First-principles data

According to r²SCAN with HSE06 band edges, the point defect Mg_{In} in wolframite TaInO4 (P2/c, No. 13) (remark: further charges may be stable) has a PL band width W(300 K) for electron capture by the 0 state of 0.72 eV. According to r²SCAN+rVV10 with HSE06 band edges, the point defect V_{Zn} in orthorhombic ZnCd2Se3 (Imm2, No. 44) has a PL band width W(300 K) for electron capture by the -1 state of 0.37 eV. According to r²SCAN with HSE06 band edges, the point defect O_{i} in brownmillerite-type Al2Ca2O5 (remark: further charges may be stable) has a PL band width W(300 K) for electron capture by the -1 state of 0.70 eV. According to r²SCAN with HSE06 band edges, the point defect V_{Ca} in monoclinic MgCa2Li4Si2N6 (C2/m, No. 12) has a PL band width W(300 K) for electron capture by the +2 state of 0.66 eV. At the r²SCAN with HSE06 band edges level, the point defect Cr_{Zn} in chalcopyrite ZnSiAs2 shows a PL band width W(300 K) for hole capture by the -1 state of 0.19 eV. According to DD-RSH-CAM, Zr on Cd's site in wurtzite CdSe (P63mc) (remark: further charges may be stable) has a PL band width W(300 K) for hole capture by the +1 state of 0.34 eV. At the r²SCAN with HSE06 band edges level, the point defect Mo_{V} in zircon VScO4 (remark: further charges may be stable) shows a PL band width W(300 K) for hole capture by the 0 state of 0.72 eV. At the r²SCAN with HSE06 band edges level, K on Ba's site in Ba2BN2F (Pnma) (site 4c at 0.18 0.25 0.51) (remark: further charges may be stable) shows a PL band width W(300 K) for electron capture by the 0 state of 0.47 eV. At the r²SCAN with HSE06 band edges level, the point defect Li_{Ca} in tetragonal Ag2CaO4 (I4_1/a, No. 88) (remark: further charges may be stable) shows a PL band width W(300 K) for electron capture by the 0 state of 0.27 eV. At the r²SCAN with HSE06 band edges level, the point defect V_{O} in tetragonal TaYBa2O6 (I4/m, No. 87) (on the 4e position, fractional coordinates 0, 0, 0.26) (remark: further charges may be stable) shows a PL band width W(300 K) for hole capture by the +1 state of 0.60 eV. According to r²SCAN with HSE06 band edges, Rh vacancy in La2YRhO6 (P21/c) (remark: further charges may be stable) has a PL band width W(300 K) for electron capture by the -2 state of 0.55 eV. According to r²SCAN with HSE06 band edges, the point defect O_{i} in rhombohedral SmRbO2 (R-3m, No. 166) has a PL band width W(300 K) for hole capture by the -2 state of 0.65 eV. According to r²SCAN+rVV10 with HSE06 band edges, the point defect V_{As} in tetragonal Sn2ZnMgAs4 (I-4, No. 82) has a PL band width W(300 K) for hole capture by the -1 state of 0.20 eV. According to r²SCAN+rVV10 with HSE06 band edges, the point defect Al_{Sn} in monoclinic Sn2TeS3 (C2/m, No. 12) (4i site at (0.25, 0, 0.5)) has a PL band width W(300 K) for electron capture by the 0 state of 0.30 eV. At the r²SCAN with HSE06 band edges level, the point defect Eu_{Sr} in brownmillerite GaScSr2O5 shows a PL band width W(300 K) for hole capture by the 0 state of 0.55 eV. According to r²SCAN with HSE06 band edges, V on In's site in Ra2In2O5 (Ima2) (site 4b at 0.25 0.56 0.02) (remark: further charges may be stable) has a PL band width W(300 K) for hole capture by the +1 state of 0.64 eV. According to r²SCAN with HSE06 band edges, V on Zn's site in ZnWO3F2 (Cmcm) (remark: further charges may be stable) has a PL band width W(300 K) for hole capture by the +1 state of 0.75 eV. At the r²SCAN with HSE06 band edges level, Hf on Si's site in Na2HfSi2O7 (P-1) (site 2i at 0.19 0.56 0.66) shows a PL band width W(300 K) for electron capture by the +1 state of 0.80 eV. At the r²SCAN with HSE06 band edges level, the point defect Fe_{Te} in gamma-TeO2 shows a PL band width W(300 K) for hole capture by the -2 state of 0.65 eV. At the r²SCAN with HSE06 band edges level, the point defect Ge_{N} in orthorhombic Ge2ON2 (Cmc2_1, No. 36) shows a PL band width W(300 K) for hole capture by the -1 state of 0.51 eV. At the HSE06 level, the point defect Al_{N} in monoclinic Al7ScN8 (Cm, No. 8) (Wyckoff position 4b at (0.03, 0.26, 0.18)) (remark: further charges may be stable) shows a PL band width W(300 K) for electron capture by the +3 state of 0.51 eV. At the r²SCAN with HSE06 band edges level, the point defect V_{O} in rhombohedral ScInB2O6 (R-3, No. 148) shows a PL band width W(300 K) for hole capture by the +1 state of 0.95 eV. According to r²SCAN with HSE06 band edges, P on S's site in Sc2S3 (P-1) (site 2i at 0.01 0.71 0.88) has a PL band width W(300 K) for electron capture by the 0 state of 0.39 eV. According to r²SCAN with HSE06 band edges, the point defect W_{Ta} in hexagonal perovskite Ta4Ba5O15 (2c position, (x, y, z) = (0, 0, 0.31)) (remark: further charges may be stable) has a PL band width W(300 K) for hole capture by the 0 state of 0.67 eV.